tetragonal ordered Hg0.5Zn0.5S in P-4m2, sulfur-on-mercury antisite defect (S_Hg) by DFT-HSE06 => charge-state transition level (+/0) referenced to the VBM 0.36 eV, charge-state transition level (+/0) under the CBM 1.18 eV
monoclinic Sr2Zr3O8 in C2/m, nitrogen-for-oxygen substitution (N_O), crystallographic site 4i, (x, y, z) = (0.1, 0, 0.41) by DFT-HSE06 => charge-state transition level (3+/2+) referenced to the VBM 0.68 eV, charge-state transition level (3+/2+) under the CBM 4.83 eV, charge-state transition level (2+/0) referenced to the VBM 1.53 eV, charge-state transition level (2+/0) under the CBM 3.98 eV, charge-state transition level (0/-) referenced to the VBM 2.04 eV, charge-state transition level (0/-) under the CBM 3.47 eV
monoclinic Hg2ZnTe3 in Cc, interstitial hydrogen atom (H_i) by r2SCAN+rVV10 with HSE06 band edges => charge-state transition level (+/0) referenced to the VBM 0.66 eV, charge-state transition level (+/0) under the CBM 0.00 eV
BaY2Te4 in Pnma, Ba vacancy by r2SCAN+rVV10 with HSE06 band edges (remark: further charges may be stable) => charge-state transition level (-/2-) referenced to the VBM 0.14 eV, charge-state transition level (-/2-) under the CBM 1.27 eV